CoFeSe4 (space group No. 10)
functional: HSE06
theoretical band gap: 0.00 eV

Fe3OF5 (space group No. 1)
functional: HSE06
theoretical band gap: 1.51 eV

NaNiF3 (space group Pnma)
functional: HSE06
theoretical band gap: 6.27 eV

Li2CeMnS4 (space group No. 74)
functional: HSE06
theoretical band gap: 1.27 eV

CaLa3In2 (space group Pmma)
functional: r2SCAN
theoretical band gap: 0.00 eV

Li10Zn3Ge4O16 (space group P1)
functional: HSE06
theoretical band gap: 5.21 eV

EuZn2 (space group No. 74)
functional: r2SCAN
theoretical band gap: 0.00 eV

Sc3CoGe2 (space group No. 62)
functional: HSE06
theoretical band gap: 0.00 eV

Eu(H2SO4)2(HSO4)2 (space group P-1)
functional: HSE06
theoretical band gap: 3.72 eV

Sr(PF6)F (space group P-1)
functional: HSE06
theoretical band gap: 9.16 eV

Na3WO3F3 (space group No. 146)
functional: HSE06
theoretical band gap: 6.20 eV

SrHg2CdF8 (space group No. 119)
functional: HSE06
theoretical band gap: 4.02 eV

CsZnPuCl6 (space group No. 149)
functional: HSE06
theoretical band gap: 3.61 eV

Tl2MgTe2 (space group No. 72)
functional: HSE06
theoretical band gap: 1.74 eV

Rb2CaHg2Se4 (space group No. 12)
functional: HSE06
theoretical band gap: 1.76 eV

FeF2·2H2O (space group No. 12)
functional: HSE06
theoretical band gap: 3.84 eV

ordered MgI1.5Br0.5 (space group No. 12)
functional: HSE06
theoretical band gap: 4.37 eV

KLaSiS4 (space group No. 11)
functional: GW (G₀W₀@r2SCAN)
theoretical band gap: 4.31 eV

Na2NiVS4 (space group P-1)
functional: HSE06
theoretical band gap: 1.85 eV

CaAg11Al (space group No. 12)
functional: r2SCAN
theoretical band gap: 0.00 eV

SrAgF4 (space group No. 12)
functional: r2SCAN
theoretical band gap: 1.31 eV

Au8In3Ge2 (space group No. 12)
functional: r2SCAN
theoretical band gap: 0.00 eV

K3TlTh2S6 (space group No. 12)
functional: HSE06
theoretical band gap: 2.17 eV

Y4AsS2 (space group C2/m)
functional: r2SCAN
theoretical band gap: 0.00 eV

Ba2MgTeO6 (space group Fm-3m)
functional: HSE06
theoretical band gap: 3.94 eV

Fr2PaPo3 (space group No. 12)
functional: r2SCAN+rVV10
theoretical band gap: 0.94 eV

SrSn2Te4 (space group No. 63)
functional: HSE06
theoretical band gap: 0.00 eV

NaGaThCl6 (space group P42nm)
functional: HSE06
theoretical band gap: 4.65 eV

Tl2LaTbSe4 (space group No. 10)
functional: HSE06
remark: 4f levels left out
theoretical band gap: 1.77 eV

Hf3Au2In3 (space group P-62m)
functional: r2SCAN
theoretical band gap: 0.00 eV

PtGeTe (space group No. 198)
functional: HSE06
theoretical band gap: 0.50 eV

bismuth scandium oxide (BiScO3) (space group No. 54)
functional: HSE06
theoretical band gap: 3.43 eV